hybrid DFT (HSE06) gives dibarium nitride (space group R3̄m, rhombohedral) (r2SCAN structure) (remark: without dispersion, so weakly bound layers or chains may lie too far apart) an average carrier speed at the Fermi level of 4.84 ×10⁵ m/s.
LAK predicts that Ca₃Ir₄Ge₄ (space group I4̄3m, cubic) (r2SCAN structure) has an average carrier speed at the Fermi level of 2.85 ×10⁵ m/s.
LAK gives Lu₃Pd₄ (space group R3̄, rhombohedral) (r2SCAN structure) an average carrier speed at the Fermi level of 5.20 ×10⁵ m/s.
DFT (PBEsol) gives D023-ZrGa₃ (space group I4/mmm, tetragonal) (r2SCAN structure) an average carrier speed at the Fermi level of 8.51 ×10⁵ m/s.
LAK predicts that La₂H₅ (space group I4₁/amd, tetragonal) (r2SCAN structure) has an average carrier speed at the Fermi level of 4.44 ×10⁵ m/s.
DFT (PBEsol) gives SrPdSn3 (space group I4mm) (r2SCAN structure) an average carrier speed at the Fermi level of 8.00 ×10⁵ m/s.
LAK predicts that YPdTl (space group P6̄2m, hexagonal) (r2SCAN structure) has an average carrier speed at the Fermi level of 5.09 ×10⁵ m/s.
DFT (PBEsol) gives Li5Ni3N3 (space group P-62m) (r2SCAN structure) an average carrier speed at the Fermi level of 5.84 ×10⁵ m/s.
r2SCAN + SOC predicts that Bi9I2 (space group P21/m) (r2SCAN structure, axes b < a < c) (remark: without dispersion, so weakly bound layers or chains may lie too far apart) has an average carrier speed at the Fermi level of 4.60 ×10⁵ m/s.
LAK predicts that Mn5Si3-type Zr₅Si₃ (r2SCAN structure) has an average carrier speed at the Fermi level of 4.23 ×10⁵ m/s.
r2SCAN + SOC predicts that C15 LuRh₂ (r2SCAN structure) has an average carrier speed at the Fermi level of 4.27 ×10⁵ m/s.
hybrid DFT (HSE06) gives CaPd₂Ge₂ (space group I4/mmm, tetragonal) (r2SCAN structure) an average carrier speed at the Fermi level of 7.99 ×10⁵ m/s.
hybrid DFT (HSE06) predicts that anti-CdI2-type disilver monofluoride (r2SCAN structure) has an average carrier speed at the Fermi level of 12.7 ×10⁵ m/s.
DFT (PBEsol) gives La₂Rh₂Cd (space group P4/mbm, tetragonal) (r2SCAN structure) an average carrier speed at the Fermi level of 3.26 ×10⁵ m/s.
LAK predicts that Li2MgIn (space group Fm-3m) (r2SCAN structure) has an average carrier speed at the Fermi level of 11.1 ×10⁵ m/s.
hybrid DFT (HSE06) gives LaRh₂Ge₂ (space group I4/mmm, tetragonal) (r2SCAN structure) an average carrier speed at the Fermi level of 7.35 ×10⁵ m/s.
DFT (PBEsol) predicts that CaGa₂Al₂ (space group I4/mmm, tetragonal) (r2SCAN structure) has an average carrier speed at the Fermi level of 7.89 ×10⁵ m/s.
hybrid DFT (HSE06) predicts that BaAg₂Ge₂ (space group I4/mmm, tetragonal) (r2SCAN structure) has an average carrier speed at the Fermi level of 9.25 ×10⁵ m/s.
LAK gives V2GeC (space group P63/mmc) (r2SCAN structure) an average carrier speed at the Fermi level of 4.13 ×10⁵ m/s.
DFT (PBEsol) predicts that fluorite-type cobalt disilicide (space group Fm3̄m, cubic) (r2SCAN structure) has an average carrier speed at the Fermi level of 7.85 ×10⁵ m/s.
DFT (PBEsol) gives LuCuSn (space group P6₃/mmc, hexagonal) (r2SCAN structure) an average carrier speed at the Fermi level of 6.08 ×10⁵ m/s.
DFT (PBEsol) gives YCoC₂ (space group Amm2, orthorhombic) (r2SCAN structure, axes a < b < c) an average carrier speed at the Fermi level of 2.59 ×10⁵ m/s.
DFT (PBEsol) gives Ti3B4 (space group Immm) (r2SCAN structure, axes a < b < c) an average carrier speed at the Fermi level of 4.41 ×10⁵ m/s.
hybrid DFT (HSE06) gives 1T-Nb₂CS₂ (r2SCAN structure) (remark: without dispersion, so weakly bound layers or chains may lie too far apart) an average carrier speed at the Fermi level of 6.87 ×10⁵ m/s.